Simulation summary

Task: estimate the PET-MAD-S 1.6 (machine-learned potential) result for molybdenum triselenide (Imma).
Answer: cell volume per atom 23 A^3/atom

Task: estimate the DFT-HSE06 result for Nb$_2$Ti$_2$CN$_3$ (Pm).
Answer: calculated E$_{gap}$ 0.0 eV